First-principles data

At the rev-vdW-DF2 level, adsorbed TiI3 on the Si termination of C49-TiSi2(021) (indexed with a < c < b) shows a d(Ti_ads–Si_surf), shortest of 2.46 angstrom, a shortest titanium-titanium bond from adsorbate to surface of 3.06 angstrom, a d(I_ads–Ti_surf), shortest of 3.07 angstrom and a maximum Ti–I bond distance in the adsorbate of 2.78 angstrom.